[r2SCAN meta-GGA] amorphous Ga-Zn oxide (Ga:Zn = 1:2), Zn atom (bonded to 4 O; 3.97 Å from the defect) at an O vacancy (charge 0; the missing O was bonded to 1 Ga and 2 Zn; nearest metals Zn at 1.3 Å, Ga at 1.6 Å, Zn at 1.7 Å, Zn at 3.4 Å and Ga at 3.5 Å) (remark: such values missed their lab check; a learned potential made the glass): nuclear quadrupole coupling constant C_Q of ⁶⁷Zn = 14.8 MHz, asymmetry parameter η of the electric field gradient tensor = 0.64